When WMoSe3Te in P3m1, trigonal (-2.25% [1-100] uniaxial strain) is calculated with PBE+D3(BJ) (remark: without LO-TO splitting), the highest zone-center phonon frequency is 346 cm⁻¹.

When HgBa2CdO4 in P4/mmm, tetragonal is calculated with MACE-MPA-0 (machine-learned potential), the lowest optical phonon at the zone centre (negative if imaginary) is -63.68 cm⁻¹.